transition-state theory on RPBE with r²SCAN+rVV10's prefactor run on a single Sb adatom at an A step (with a square microfacet) of Al(111) (remark: the same calculation in r2SCAN+rVV10 missed its lab check on barriers) finished: k_edge per path for hopping along the step foot (T = 25 °C) = 1.6e+06 s⁻¹, k_edge per path for hopping along the step foot (T = 100 °C) = 2.6e+07 s⁻¹, k_edge per path for hopping along the step foot (T = 250 °C) = 6.5e+08 s⁻¹, k_edge per path for hopping along the step foot (T = 400 °C) = 3.9e+09 s⁻¹
transition-state theory on r²SCAN+rVV10 with PBEsol's prefactor run on one Mn adatom at the triangular-microfaceted B step of the Ru(0001) surface (remark: this method missed its lab check on barriers; the program warned about an electronic state; the slab's magnetism may be an artefact) finished: k_edge per path for hopping along the step foot (T = 25 °C) = 8e+07 s⁻¹, k_edge per path for hopping along the step foot (T = 100 °C) = 6e+08 s⁻¹, k_edge per path for hopping along the step foot (T = 250 °C) = 6.1e+09 s⁻¹, k_edge per path for hopping along the step foot (T = 400 °C) = 2.2e+10 s⁻¹